We ran r2SCAN meta-GGA on the (0001) face of Fe₃Si (triiron silicide) (P6₃/mmc) (8.1 Å film) (remark: doubtful) and found that its orbital moment of the most magnetic element is 0.047 Bohr magnetons. We ran MGGAC on the (11-20) face of BaPdNiGa (R3m) (4.3 Å film) (remark: doubtful) and found that its mean density of states in a window of roughly ±0.2 eV centred on E_F is 0.694 states/eV per atom. When the (001) face of CrBr₂ (chromium(II) bromide) (P4₂/mnm) (3.7 Å film) is calculated with r2SCAN meta-GGA, the surface energy per unit area is 0.24 J/m2. When a neutral C interstitial in Ba₃Ta₂O₇ (I4/mmm) (24-atom cell) is calculated with DFT-LDA, the mean density of states in a window of roughly ±0.4 eV centred on E_F is 0.217 states/eV per atom. When the (10-10) face of PrAgPb (P6₃mc) (8.4 Å film) is calculated with PBEsol+SOC (remark: not the ground state), the mean density of states in a window of roughly ±0.2 eV centred on E_F is 2.996 states/eV per atom, the maximum local spin moment is 2.098 Bohr magnetons and the largest magnitude of the atomic orbital moment μ_L is 1.625 Bohr magnetons. We ran SG4 on SnHg3S4 (I-42m) and found that its theoretical bandgap energy is 0.53 eV. We ran DFT-LDA on As substituting for Se in Cd2HgS2Se (Imm2) (1 in 5) (remark: doubtful: it includes the strain energy of another functional's geometry) and found that its substitution energy E_sub is 1.76 eV. When a two-dimensional (2D) nanosheet of Sn₃S₂Se₄ (C2/m) (1 layer) is calculated with DFT-LDA, the electron affinity χ is 5.39 eV. We ran r2SCAN meta-GGA on HfMoN₂ (P-6m2) and found that its mean density of states in a window of roughly ±0.4 eV centred on E_F is 0.409 states/eV per atom. We ran r²SCAN+D3(BJ)-ATM on a neutral O vacancy defect (site 1 of 3) in MgSO₄ (magnesium sulfate) (Pmn2₁) (24-atom cell) and found that its theoretical largest energy gap near the Fermi level is 6.289 eV and its theoretical energy gap between occupied and unoccupied states is 6.289 eV. We ran RS-DDH on ordered Cs₀.₅Rb₀.₅CO (Cmcm) and found that its theoretical bandgap energy is 4.78 eV. When LuMn₂C₂ (Fddd) is calculated with DFT-LDA, the mean density of states in a window of roughly ±0.4 eV centred on E_F is 0.740 states/eV per atom. We ran r²SCAN+D3(BJ) on a sheet of ScBiSb2Se6 (Cm) (2 layers) and found that its electron effective mass is 0.23 m_0. We ran Hartree-Fock on MgZrNb₂O₈ (P2) and found that its theoretical largest energy gap near the Fermi level is 13.73 eV and its theoretical energy gap between occupied and unoccupied states is 13.73 eV. When C on the O site in rutile-type ruthenium dioxide (1 in 16) is calculated with HISS, the mean density of states in a window of roughly ±0.4 eV centred on E_F is 0.053 states/eV per atom. We ran PET-OMat-S (machine-learned potential) on a neutral H interstitial in Ta₃MoSi₂ (Fmm2) (36-atom cell, from the pure elements) and found that its formation energy is -0.33 eV. When D022 vanadium trialuminide is calculated with N12, the mean density of states in a window of roughly ±0.4 eV centred on E_F is 0.302 states/eV per atom. We ran DFT (PBEsol) on the (010) face of Zn₃Se₂Te (Cc) (12.3 Å film) and found that its electron affinity χ is 3.82 eV. When a (100)-oriented film of Co₂Pd₂Ni₅ (about 10 Å thick (on the ordered crystal's own axes), with Pt for the outermost Co) is calculated with HSE06 hybrid DFT, the mean density of states in a window of roughly ±0.2 eV centred on E_F is 0.295 states/eV per atom, the spin polarization near the Fermi level is -27.90 % and the maximum local spin moment is 2.238 Bohr magnetons. We ran AM05 on a neutral Rh interstitial in Sr2RhPt3Si4 (P-4m2) (30-atom cell, from the pure elements) (remark: doubtful: it includes the strain energy of another functional's geometry) and found that its formation energy is 1.98 eV. When a neutral Ge-on-Pd antisite (4-fold site) in CaPd2GeSi (P4/nmm) (40-atom cell, from the pure elements) is calculated with SG4 (remark: doubtful: it includes the strain energy of another functional's geometry), the formation energy is 0.77 eV. We ran HISS on Br on the S site (site 1 of 4) in TiMo₃S₄Se₄ (P3m1) (1 in 16) and found that its mean density of states in a window of roughly ±0.4 eV centred on E_F is 0.141 states/eV per atom. We ran DFT (PBEsol) on the (100) surface of Cs3VO2S2 (Imm2) (13.0 Å film) and found that its theoretical bandgap energy is 2.17 eV. When ordered Y₄BiTe₀.₅S₂.₅ (Immm) is calculated with r2SCAN meta-GGA, the average nearest-neighbor distance around S (CN = 6) is 2.889 angstrom.